- free-standing (101) slab of tetragonal (P42/nmc) HfO2 with 6 cation layers, indexed on a 3.6 × 3.6 × 5.2 Å cell, bare, doped with 1 N for O and 1 F for O per 45 Å² cell, dopants in the middle layers: PBEsol on r2SCAN+rVV10 geometries (remark: not checked against measurements; the doped film is only metastable) solution energy (taking up HF and NH3 and giving off H2O) 1.892 eV per N, absolute difference in vacuum-level step between the doped and undoped films 0.09 eV